clean AlN(10-10) surface, ordered monolayer of the carboxylic acid C7HF5O2 (R-COOH → RCOO* + H*, R = pentafluorophenyl, H* on a surface anion), 3.24 molecules per square nanometre, with 2 in the computational cell; BEEF-vdW on rev-vdW-DF2 geometries (remark: not checked against measurements); reaction energy per molecule (from the uncoated surface and the gas, negative if favourable) -4.79 eV
P21/c monoclinic phase of Hf0.5Zr0.5O2 with N dopants at 3.12% of anion sites and charge-neutralizing O vacancies at 1.56% of sites, lattice-matched to the polar phase's (111) plane under +2% biaxial strain, own minimum-energy orientation, cation disorder from a single Hf16Zr16O61N2 SQS; r2SCAN+rVV10 (remark: not checked against measurements); mean static permittivity (at fixed strain) 19.7; static permittivity normal to the film (at fixed strain, with its long axis at about 55° to the film's normal, its twofold axis at about 55° to the film's normal and the normal within its obtuse angle) 20.5; mean optical permittivity 4.94; lowest principal static permittivity (at fixed strain) 17.0; middle principal static permittivity (at fixed strain) 20.7; highest principal static permittivity (at fixed strain) 21.3
Ir(C2H4) adsorbed on Ir(100); r2SCAN+rVV10//rev-vdW-DF2 (remark: the same calculation in rev-vdW-DF2 missed its lab check); formation energy (against Ir(s), CH4(g) and H2(g)) 1.32 eV
extra hydrogen atom in an interstitial position near the boundary between Al2O3 (amorphous) and In2O3(001) (bixbyite), 2.1 Å from interface 1 on the bixbyite In2O3 side, q = +1: bonded to 1 O, q = -1: bonded to 1 In; DFT-r2SCAN (remark: one site in one model; not converged with the cell's size; its depth differs with its charge; the same calculation in HSE06 missed its lab check); effective correlation energy U (charge 0) -2.91 eV
CH3CH2O adsorbed on Mo(110) already carrying 1.7 C6H6 adsorbates per square nanometre, slab cell with a surface area of 1.75 nm²; rev-vdW-DF2 (remark: this method missed its lab check on clean surfaces); formation energy (against CH4(g), H2O(g) and H2(g)) -0.04 eV
PtAl2 (space group Fm-3m), dissolved Rh, rich limits set by the pure elements or spontaneous vacancies, ignoring other compounds; DFT-r2SCAN (remark: this method missed its lab check); equilibrium activation energy of diffusion by Al vacancies, from its most stable site (Pt-rich) 2.25 eV; equilibrium activation energy of diffusion by Al vacancies, from its most stable site (Al-rich) 7.11 eV
a-In-Ga-O (cation ratio In:Ga = 1:1), In atom (neighbours O at 2.02, 2.05, 2.09 and 2.18 Å; nearest metal Ga at 3.10 Å; 2.2 Å from the defect) at an O vacancy with one H 3.1 Å away (charge 0; as H on metal; the missing O was bonded to 1 In and 2 Ga; the metals nearest to the vacant site are Ga at 1.9 Å, Ga at 2.2 Å, In at 2.2 Å, Ga at 2.6 Å and Ga at 3.5 Å); LAK on r2SCAN geometries (remark: a learned potential made the glass; it may ionize in a larger cell; this form is never the stable one in HSE06); net s spin on the atom (in its PAW sphere) 0.015 electrons; net p spin on the atom (in its PAW sphere) 0.013 electrons; net d spin on the atom (in its PAW sphere) 0.007 electrons
gaseous Ta(CF3)Cl4, name: tetrachloro(trifluoromethyl)tantalum; binary-encounter-Bethe (BEB) theory on G0W0 levels//ωB97X-D3(BJ) (remark: not checked against measurements); electron-impact ionization rate coefficient (Maxwellian electrons, kT = 2 eV) 2.5e-16 m³/s; electron-impact ionization rate coefficient (Maxwellian electrons, kT = 3 eV) 2.7e-15 m³/s; electron-impact ionization rate coefficient (Maxwellian electrons, kT = 5 eV) 2.2e-14 m³/s; electron-impact ionization rate coefficient (Maxwellian electrons, kT = 10 eV) 1.3e-13 m³/s
bare Al(111), ordered monolayer of the phosphonic acid C8H19O3P (R-PO(OH)2 → RPO3H* + ½ H2, R = octyl); optB88-vdW on rev-vdW-DF2 geometries (remark: this kind of calculation missed its lab check); packing density with the lowest energy per molecule (out of 3.63, 4.15 and 4.84) 3.63 molecules/nm²
monoclinic InGaZnO4 (indium gallium zinc oxide) (space group P2/m), Mg_Zn-F_i complex, cation-ordered cell, M = 1 μB at charge 0, M = 0 μB at charge -1; DFT-HSE06 (remark: the same atoms are lower as another defect; such energies were too low in their lab check); vertical emission energy if radiative (electron capture at charge 0) 0.24 eV; vertical photoionization energy (hole release from charge 0) 2.78 eV
wurtzite ZnO alloyed with Cd at 8.33% of the cation sites, Zn44Cd4O48 SQS (one configuration), (0001) film strained biaxially by +3%, homogeneous +P to -P or reverse switching through the layered hexagonal structure; DFT-r2SCAN (remark: the same calculation in r2SCAN+rVV10 missed its lab check; real films switch at far lower fields); intrinsic coercive field from the path's steepest slope (forward) 15.2 MV/cm; intrinsic coercive field from the path's steepest slope (backward) 15.1 MV/cm
tetragonal HfSiO4 (hafnium(IV) silicate) (space group I41/amd), B_Si-Y_Hf complex, charge 0, Cs symmetry, local vibrational mode: the highest of 3; DFT-r2SCAN (remark: its lab check passed, but had no case like this); isotope shift of the harmonic wavenumber (¹⁰B in place of ¹¹B at the defect's B) 37.8 cm-1
single HCl molecule on a free-standing h-BN monolayer containing a ten-atom hole of two fused rings, with one H on each of its 8 rim atoms, the relaxed defect's two sides differ, and one is called the upper, in its physisorption well on the upper side on the way in; r2SCAN+rVV10; largest displacement of an atom of the sheet 0.41 Å; net spin moment 0.00 μB
cubic ordered ZnSe0.25S0.75 (space group P-43m), Cl_S, alloy with an ordered atomic arrangement; DD-RSH-CAM (remark: this method missed its lab check); transition level above valence band (+1/-1) 3.42 eV; transition level below conduction band (+1/-1) 0.29 eV
cubic yttrium sesquioxide (space group Ia-3), Al_Y-F_O complex, most stable configuration of each charge state; DFT-HSE06 (remark: the supercell may bias an open shell's anisotropy; not checked against measurements); transition level above the valence band top at a hydrostatic volume change of -1.5% (+1/0) 5.042 eV; transition level above the valence band top at -2% biaxial strain in the (001) plane in the most favourable orientation (+1/0) 5.033 eV; transition level above the valence band top at -1% strain under uniaxial stress along [110] in the most favourable orientation (+1/0) 4.999 eV; transition level above the valence band top at +1% strain under uniaxial stress along [110] in the most favourable orientation (+1/0) 4.989 eV
HfB2 (space group P6/mmm), Sc migration by the vacancy mechanism, on Hf's site, paired with a vacancy of Hf; DFT-r2SCAN (remark: this method missed its lab check; may not be converged with the cell's size); activation energy of diffusion at a fixed vacancy concentration 6.69 eV
ZnTe (zinc telluride), Ti_Zn, most stable configuration of each charge state; DD-r2SCAN (remark: not checked against measurements); isotropic principal value of the elastic dipole (positive if it expands the crystal) (charge 0) 3.6 eV
interstitial O in the SiO2/Si(111) interface region, in a-SiO2, 2.9 Å from interface 1, nearest neighbours 1 O + 1 Si (q = 0) and 2 Si (q = -2); DFT-HSE06 (remark: one site in one model; includes a wider rearrangement of the stack; this method missed its lab check; includes rebonding); mass-weighted displacement ΔQ between the charge states (0/-2) 17.6 amu^½ Å
tantalum aluminum carbide (Ta2AlC) (space group P63/mmc), Al-site Bi; DFT-r2SCAN (remark: not checked against measurements; may not be converged with the cell's size); solution energy (against bulk Bi and bulk Al) 2.22 eV
H-terminated Ge(001)-(2×1) except at the reaction site, reaction Br* + H* → HBr(g) (recombinative desorption) at facing atoms of two dimer rows (Ge-Br and Ge-H), in-plane supercell area 2.56 nm²; r2SCAN+rVV10; zero-point correction to the activation barrier -0.07 eV
isolated Ni adatom on Ag(111) under 1.5% biaxial compressive strain; RPBE (remark: not checked against measurements); hopping diffusion barrier in the easiest direction 0.048 eV
F_O in amorphous In-Ga-Zn-O (In:Ga:Zn = 1:2:1), at an O position whose bonds measured 1.85 and 1.86 Å to Ga and 2.22 Å to In before the defect was introduced; DFT-r2SCAN (remark: a learned potential made the glass; not checked against measurements; one site in one model); Fermi level, counted upwards from the conduction band minimum, at which the ion takes two electrons and parts into a neutral O vacancy and a distant ion (charge +1) 0.91 eV
the transition state for diffusion of O into the Ru(0001) surface, the most weakly bound atom of an adsorbed layer of 10.5 O atoms/nm² (6 per cell), with the others left on the surface, between its most stable site up to 2.15 Å deep and that 2.15 to 4.3 Å deep; rev-vdW-DF2; height of O above the clean surface's top atoms -2.88 Å; distance from O to the nearest Ru 1.88 Å; distance from O to the nearest other O of the layer 4.57 Å; Bader charge of O -0.94 e
bare β-Si3N4(0001), surface Si atom (bonded to 3 N, and to N of the adsorbate; 0.4 Å below the adsorbate-free surface's top heavy atom) beside intact adsorbed N2, coverage 0.67 per nm²; r2SCAN on r2SCAN+rVV10 geometries (remark: the surface is metastable, as it has a lower form); Bader charge of Si (ground state) 3.03 e; Bader charge of Si (with the core hole, counting its charge) 2.92 e